DFT results

crystal	symmetry	theory	remark	formation energy [eV per atom]
lanthanum gold arsenide (LaAuAs)	I41md, No. 109	PBEsol	-	-0.99
niobium cobalt nickel silicide (NbCoNiSi2)	I-4m2, No. 119	TM	-	-0.67
K2SrSnTe4	I-42m	PET-MAD-S 1.6 (machine-learned potential)	-	-1.14
Sc2CF2	R-3m	vdW-DF2	-	-2.78
barium iron cobalt oxide (Ba4FeCoO6)	C2/m, No. 12	HSE06	-	-2.25
copper zinc aluminum selenide (Cu2ZnAl2Se5)	Cm, No. 8	MACE-MPA-0 (machine-learned potential)	-	-0.64
In5Ga2AsSb6	R3m, No. 160	SOGGA	doubtful: it includes the strain energy of another functional's geometry	-0.04
Mo3TiC2Sn2	P3m1, No. 156	PET-OMAD-S (machine-learned potential)	-	-0.28
titanium zirconium germanide (TiZrGe)	I4/mmm, No. 139	r2SCAN	-	-0.52
iridium tin selenide (IrSnSe)	P21/c, No. 14	SevenNet-0+D3(BJ) (machine-learned potential)	-	-0.48
In3BN4	P-43m, No. 215	MACE-MPA-0 (machine-learned potential)	-	-0.01
PbSn5Se6	C2/m	MACE-MPA-0 (machine-learned potential)	-	-0.46
Sc4As3S	Cmmm, No. 65	LAK	doubtful: it includes the strain energy of another functional's geometry	-1.59
Pb4Se3S	Cm	PBEsol	-	-0.33
MgZn5S6	P3m1	r2SCAN	-	-1.10
francium platinum hydride (FrPtH2)	Cmcm, No. 63	r2SCAN	-	-0.34
Ca4SeSF4	Cmmm	r²SCAN+SOC	-	-3.42
Cu3SbTe4	P-43m, No. 215	PBEsol	-	-0.01
BaAsSi	P-6m2, No. 187	HSE06	doubtful: it includes the strain energy of another functional's geometry	-0.54
MgCdCuInSe4	Cm, No. 8	PBEsol	-	-0.62
strontium zinc nitride (Sr3ZnN)	Pm-3m, No. 221	HSE06	doubtful: it includes the strain energy of another functional's geometry	-0.28
In3AlNAs3	Cm, No. 8	r2SCAN	-	-0.24
Al3P2As	Imm2, No. 44	PBEsol	-	-0.52
Ti3Mo3Ge2Si	P-62m, No. 189	LDA	-	-0.56